DFT results

ScFe6Ge4 [R-3m], Sb substituting for Ge (Sb(Ge)) (10-fold site), 1 out of 16 by r²SCAN (remark: not the ground state) → a-axis length 5.106 Å, lattice parameter c 20.30 Å, ⟨dNN⟩ (dopant site, 10-fold coordination) 2.660 Å, lattice volume change on a per-atom basis 1.334 %
KBa3Ru2O9 [P-3m1] by r²SCAN (remark: not the ground state) → a-axis length 5.803 Å, lattice parameter c 7.934 Å
ZnIn2MnO6 [R3], Pb substituting for In (Pb(In)) (site 1 of 2), 1 out of 8 by r²SCAN → a-axis length 5.287 Å, lattice parameter c 13.86 Å, ⟨dNN⟩ (dopant site, 6-fold coordination) 2.326 Å, lattice volume change on a per-atom basis 0.951 %
CsCl-type RuSi [Pm-3m] by r²SCAN → a-axis length 2.912 Å [measured: a = 2.9 Å (α, CsCl type)]
PdNb2S4Se2 [C2/m], Au substituting for Pd (Au(Pd)), 1 out of 5 by r2SCAN+D3(BJ) → a-axis length 12.13 Å, b-axis lattice constant 3.313 Å, lattice parameter c 9.965 Å, ⟨dNN⟩ (dopant site, 4-fold coordination) 2.426 Å, lattice volume change on a per-atom basis 0.527 %
BeHg2Te3 [P1], Ag substituting for Hg (site 2 of 4), 1 in 8 by r²SCAN → a-axis length 4.354 Å, b-axis lattice constant 7.739 Å, lattice parameter c 11.71 Å, ⟨dNN⟩ (dopant site, 4-fold coordination) 2.746 Å, lattice volume change on a per-atom basis -1.616 %
Te [Pm-3m] by r²SCAN → a-axis length 3.187 Å, theoretical density 6.543 g/cm3, mean nearest-neighbour (NN) spacing 3.187 Å, minimum distance between any two atoms 3.187 Å [measured: Te (hexagonal-rhombohedral, metallic, P3121): density 6.24 g/cm³]
alpha-TeO2 [P41212], H substituting for O, 1 in 16 by r²SCAN → a-axis length 4.854 Å, lattice parameter c 7.736 Å, ⟨dNN⟩ (dopant site, 2-fold coordination) 2.048 Å, lattice volume change on a per-atom basis 0.691 %
La3Pt2Ge4 [C2/m], Lu substituting for La (site 2 of 2), 16.7% Lu by r²SCAN → a-axis length 11.31 Å, b-axis lattice constant 4.340 Å, lattice parameter c 8.501 Å, ⟨dNN⟩ (dopant site, 12-fold coordination) 3.235 Å, lattice volume change on a per-atom basis -2.428 %
α-Ti3AlC2, Cl substituting for C (Cl(C)), 1 out of 16 by r²SCAN → a-axis length 3.090 Å, lattice parameter c 18.64 Å, ⟨dNN⟩ (dopant site, 6-fold coordination) 2.305 Å, lattice volume change on a per-atom basis 1.424 %
kotulskite (PdTe), Ru substituting for Pd (Ru(Pd)), 1 out of 16 by r²SCAN → a-axis length 4.167 Å, lattice parameter c 5.747 Å, ⟨dNN⟩ (dopant site, 8-fold coordination) 2.766 Å, lattice volume change on a per-atom basis -0.587 %
TaSe2 [C2/m] by rVV10 → a-axis length 6.114 Å, b-axis lattice constant 3.526 Å, lattice parameter c 12.97 Å, theoretical density 8.163 g/cm3, mean nearest-neighbour (NN) spacing 2.632 Å, mean bond length at the Se site for 3-fold coordination 2.633 Å [measured: TaSe2 (α): density 8.6 g/cm³]
Zr3Ge [P1] by r²SCAN → a-axis length 5.468 Å, b-axis lattice constant 8.331 Å, lattice parameter c 8.331 Å
PdAu8, (110) slab, thickness ≈ 12 Å, indexed as {100} in the underlying cubic cell by PBEsol → a-axis length 4.073 Å, b-axis lattice constant 12.15 Å, mean nearest-neighbour (NN) spacing 2.827 Å, thickness d from the bottommost to the topmost atom 10.04 Å
Zn3SSeTe [Imm2], I substituting for Se, 1 in 5 by r²SCAN → a-axis length 4.107 Å, b-axis lattice constant 4.112 Å, lattice parameter c 17.25 Å, ⟨dNN⟩ (dopant site, 4-fold coordination) 2.838 Å, lattice volume change on a per-atom basis 3.495 %
Hf2Ge [I4/mcm] by r²SCAN → a-axis length 6.607 Å, lattice parameter c 5.276 Å [measured: a = 6.58, c = 5.37 Å (CuAl2 type)]
wurtzite-stannite Cu2CdSiS4, Cl substituting for S (Cl(S)) (site 1 of 3), 1 out of 16 by r²SCAN → a-axis length 7.815 Å, b-axis lattice constant 6.460 Å, lattice parameter c 6.244 Å, ⟨dNN⟩ (dopant site, 4-fold coordination) 2.876 Å, lattice volume change on a per-atom basis 3.088 %
Zr2CuGe4 [Cmcm], Si substituting for Ge (Si(Ge)) (site 3 of 4), 12.5% Si doping by r²SCAN → a-axis length 3.778 Å, b-axis lattice constant 33.64 Å, lattice parameter c 3.760 Å, ⟨dNN⟩ (dopant site, 8-fold coordination) 2.765 Å, lattice volume change on a per-atom basis -0.903 %
Pb2SeTe [Pm], Sb substituting for Te (Sb(Te)) (site 3 of 3), 1 out of 6 by r²SCAN → a-axis length 6.407 Å, b-axis lattice constant 6.328 Å, lattice parameter c 10.02 Å
Ca2Pt4Al3Si [P-4m2], Ga substituting for Al (Ga(Al)) (5-fold site), 1 out of 12 by r²SCAN → a-axis length 4.165 Å, lattice parameter c 10.48 Å, ⟨dNN⟩ (dopant site, 5-fold coordination) 2.537 Å, lattice volume change on a per-atom basis 0.008 %
Cu2ZnGeTe4 [I-42m], Pt substituting for Zn, 1 in 4 by r²SCAN → a-axis length 6.017 Å, lattice parameter c 11.96 Å, ⟨dNN⟩ (dopant site, 4-fold coordination) 2.597 Å, lattice volume change on a per-atom basis -0.544 %
In7GaAs8 [Cm], Cd substituting for In (Cd(In)) (site 4 of 5), 7.14% Cd doping by r²SCAN → a-axis length 14.82 Å, b-axis lattice constant 8.529 Å, lattice parameter c 7.430 Å, ⟨dNN⟩ (dopant site, 4-fold coordination) 2.618 Å, lattice volume change on a per-atom basis -0.135 %
Be2Hg2STe3 [Pmm2], Mg substituting for Be (Mg(Be)) (next to 4 Te), 1 out of 8 by r²SCAN → a-axis length 4.153 Å, b-axis lattice constant 4.237 Å, lattice parameter c 12.23 Å, ⟨dNN⟩ (dopant site, 4-fold coordination) 2.730 Å, lattice volume change on a per-atom basis 2.675 %
TaWMoP3 [R3], Zr substituting for Ta (Zr(Ta)), 1 out of 4 by r²SCAN → a-axis length 5.682 Å, lattice parameter c 9.704 Å, ⟨dNN⟩ (dopant site, 6-fold coordination) 2.540 Å, lattice volume change on a per-atom basis 1.339 %
rutile GeO2 [P42/mnm], F substituting for O (F(O)), 6.25% F doping by r²SCAN → a-axis length 4.463 Å, lattice parameter c 2.924 Å, ⟨dNN⟩ (dopant site, 3-fold coordination) 2.074 Å, lattice volume change on a per-atom basis 3.827 %
Cu10In5B5Se18Br2 [P1], intermediate pair by r²SCAN → a-axis length 10.32 Å, b-axis lattice constant 10.23 Å, lattice parameter c 10.71 Å, minimum Br–Br separation 4.445 Å
Ge6SSe4Te [P1] by PBEsol → a-axis length 3.938 Å, b-axis lattice constant 6.815 Å, lattice parameter c 10.71 Å
Sc3Au2Zn4 [C2/m] by r²SCAN → a-axis length 9.895 Å, b-axis lattice constant 4.407 Å, lattice parameter c 8.236 Å, theoretical density 8.300 g/cm3, mean nearest-neighbour (NN) spacing 2.657 Å, conventional unit cell angle β 118.3 °
CuTiO3 [P-1] by r²SCAN → a-axis length 4.895 Å, b-axis lattice constant 5.101 Å, lattice parameter c 5.250 Å
Mg4CuO5 [I4/mmm] by r²SCAN → a-axis length 2.984 Å, lattice parameter c 20.88 Å, theoretical density 4.301 g/cm3, mean nearest-neighbour (NN) spacing 2.078 Å, minimum distance between any two atoms 2.050 Å
Hf2TaPt9 [P4/mmm], Mo substituting for Hf, 1 in 4 by r²SCAN → a-axis length 3.991 Å, lattice parameter c 11.96 Å, ⟨dNN⟩ (dopant site, 12-fold coordination) 2.838 Å, lattice volume change on a per-atom basis -0.390 %
In2Ga3BAs6 [Pmm2] by r²SCAN → a-axis length 3.978 Å, b-axis lattice constant 3.978 Å, lattice parameter c 17.36 Å